Computed values

Calculations on monoclinic Sn3Pb2SeTe4 (C2/m) with revPBE0 yield an enthalpy of mixing ΔH_mix from the C2/m end members Pb5SeTe4 and Sn5SeTe4 of 3.619 meV per atom.